1. Sr₄P₂HBr [R3̄m, #166]: GGA-PBEsol minimum optical phonon frequency ω_min at the Γ point (imaginary modes negative) 43.56 cm-1, average ε∞ 6.124, static refractive index n(0) averaged over directions 2.475
2. Sn₂TeMoS₈ [P3m1, #156]: rVV10 minimum optical phonon frequency ω_min at the Γ point (imaginary modes negative) -79.21 cm-1
3. ScTiPtGa [P4mm, #99]: HSE minimum optical phonon frequency ω_min at the Γ point (imaginary modes negative) 96.36 cm-1
4. SrMgBeN₂ [I4mm, #107]: GGA-PBEsol minimum optical phonon frequency ω_min at the Γ point (imaginary modes negative) -194.3 cm-1
5. NiAs-type PdTe, biaxially strained by +1% in the (0001) plane, cell otherwise fixed: HSE minimum optical phonon frequency ω_min at the Γ point (imaginary modes negative) 69.74 cm-1
6. CsYCdI₆ [P312, #149]: r²SCAN minimum optical phonon frequency ω_min at the Γ point (imaginary modes negative) 26.70 cm-1, average ε∞ 3.323, static refractive index n(0) averaged over directions 1.823, extraordinary minus ordinary refractive index -0.186
7. Sr₄N₂HI [R3̄m, #166]: PET-OMat-S (machine-learned potential) minimum optical phonon frequency ω_min at the Γ point (imaginary modes negative) 43.50 cm-1
8. NbSbS [Immm, #71]: PET-MAD-S 1.6 (machine-learned potential) minimum optical phonon frequency ω_min at the Γ point (imaginary modes negative) -46.63 cm-1
9. Si₆GeCSn₄ [C2, #5]: r²SCAN minimum optical phonon frequency ω_min at the Γ point (imaginary modes negative) 71.60 cm-1
10. Cs6AgAuO2 [P-6m2]: SevenNet-0 (machine-learned potential) minimum optical phonon frequency ω_min at the Γ point (imaginary modes negative) 12.91 cm-1
11. ScZnCoGa [F4̄3m, #216]: r²SCAN minimum optical phonon frequency ω_min at the Γ point (imaginary modes negative) 102.4 cm-1, total EPC strength λ 0.750, electronic mean free path at T = 300 K 2.245 nm
12. AlB2-type TaB₂: rev-vdW-DF2 minimum optical phonon frequency ω_min at the Γ point (imaginary modes negative) 398.0 cm-1
13. NaMnCl₃ [R3̄, #148], biaxially strained by +3% in the (112̄0) plane, cell otherwise fixed: GGA-PBEsol minimum optical phonon frequency ω_min at the Γ point (imaginary modes negative) 77.98 cm-1
14. Zn₂Ge₂P₃Sb [C2, #5]: r²SCAN minimum optical phonon frequency ω_min at the Γ point (imaginary modes negative) 82.40 cm-1
15. YZn₂Ga₂ [I4/mmm, #139]: SevenNet-l3i5 (machine-learned potential) minimum optical phonon frequency ω_min at the Γ point (imaginary modes negative) 45.59 cm-1
16. ZrTaNb2N4 [P3m1]: MACE-MPA-0 (machine-learned potential) minimum optical phonon frequency ω_min at the Γ point (imaginary modes negative) 102.0 cm-1